At the N12 level, a neutral Yb vacancy (14-fold site) in Yb5Cu2Cd (space group I4/mcm) (32-atom cell, from the pure elements) (remark: doubtful: it includes the strain energy of another functional's geometry) shows a formation energy of 1.37 eV.